At the DD-RSH-CAM level, the point defect P_O in alpha-stannous oxide (space group No. 129) shows a nearest-neighbour P–Sn distance, charge state -1 of 2.51 Å and a displacement of P from the lattice site in charge state -1 of 0.12 Å.